Crystal; Case; Method; Remark; Isotropic ¹⁷O hyperfine coupling [MHz]; Principal ¹⁷O hyperfine value (smallest in size) [MHz]; Principal ¹⁷O hyperfine value (middle in size) [MHz]; Principal ¹⁷O hyperfine value (largest in size) [MHz]
a-InGaZnO4; "O atom (neighbours Ga at 1.84 Å (which has 4 O), Zn at 2.00 Å (4 O), In at 2.09 Å (4 O); 2.84 Å from the defect) at an O vacancy (charge +1; the missing O was bonded to 2 In and 1 Ga; nearest metals In at 1.7 Å, Ga at 1.9 Å, In at 2.3 Å, Ga at 3.7 Å and Ga at 3.7 Å)"; r2SCAN; "not checked against measurements; a learned potential made the glass; this form is never the stable one in HSE06"; -18.2; -9.4; -9.7; -35.4